Computed values

crystal & space group & system & theory & remark & result \\
\hline
B2 TiCo & Pm-3m & - & PBE & - & near-Fermi-level density of states (DOS, window half-width ≈ 0.2 eV) 0.956 states/eV per atom; average electron speed at the Fermi level 3.367 10⁵ m/s; highest spin moment of any atom 0.908 Bohr magnetons; free-carrier plasma energy averaged over all directions 4.991 eV; (ρλ)_avg over directions 7.820 10⁻¹⁶ Ω m² \\
ScVBr$_{6}$ & #162 & using the ScVCl$_{6}$ cell parameters & r2SCAN & - & near-Fermi-level density of states (DOS, window half-width ≈ 0.2 eV) 0.613 states/eV per atom; spin polarisation near the Fermi level 100 %; highest spin moment of any atom 1.791 Bohr magnetons \\
PbTaCSn & P3m1 & - & revPBE & - & near-Fermi-level density of states (DOS, window half-width ≈ 0.2 eV) 0.620 states/eV per atom; average electron speed at the Fermi level 4.415 10⁵ m/s \\
AuAg3 & Cmmm & +3% uniaxial strain along [001] & WC & - & near-Fermi-level density of states (DOS, window half-width ≈ 0.2 eV) 0.282 states/eV per atom \\
HfMo$_{3}$N$_{4}$ & #164 & - & PW91 & - & near-Fermi-level density of states (DOS, window half-width ≈ 0.2 eV) 0.366 states/eV per atom \\
CoAl$_{2}$ & #164 & - & LDA & - & near-Fermi-level density of states (DOS, window half-width ≈ 0.2 eV) 0.697 states/eV per atom; average electron speed at the Fermi level 4.013 10⁵ m/s; highest spin moment of any atom 0.105 Bohr magnetons \\
D1a MoNi$_{4}$ & - & - & WC & - & near-Fermi-level density of states (DOS, window half-width ≈ 0.2 eV) 1.016 states/eV per atom \\
ordered PdGe$_{0.4}$Si$_{0.6}$ & #12 & - & LDA & doubtful: the average over energy may be far from the value at the Fermi level itself, and can even change the other way & near-Fermi-level density of states (DOS, window half-width ≈ 0.2 eV) 0.331 states/eV per atom \\